Within r2SCAN, the Pd-Cu-Au compound Pd₃Cu₂Au₃ [Immm, No. 71] is found to have an elastic stiffness constant C44 of 68.4 GPa, an elastic stiffness constant C55 of 78.2 GPa and an elastic stiffness constant C66 of 64.9 GPa.
the Ba-Co-Al compound BaCo₂Al₅ [Immm, No. 71] was studied in r2SCAN, where its elastic stiffness constant C44 equals 40.9 GPa, its elastic stiffness constant C55 equals 38.6 GPa and its elastic stiffness constant C66 equals 73.9 GPa.